When Ta2HfS4Te2 (P3m1, no. 156) is calculated with r2SCAN+D3(BJ), the electronic density of states near the Fermi level (within about 0.2 eV) is 0.849 states/eV per atom.

When BaCoC2O6 (R-3m, no. 166) (spins ferromagnetic) is calculated with r²SCAN, the electronic density of states near the Fermi level (within about 0.4 eV) is 0.268 states/eV per atom, the spin polarization near the Fermi level is -100 % and the maximum site-projected spin moment is 2.641 μB.

When Na2NiO2 (Immm, no. 71) (-1.5% biaxial strain in the (100) plane, other dimensions held) is calculated with PBEsol, the directional harmonic mean hole mass ⟨1/m_h*⟩⁻¹ is 3.431 m_e, the strain energy is 3.466 meV per atom and the mean in-plane stress (negative in compression) is -2.878 GPa.

We ran HSE06 on GdNdO2 (R-3m, no. 166) and found that its maximum site-projected spin moment is 6.912 μB.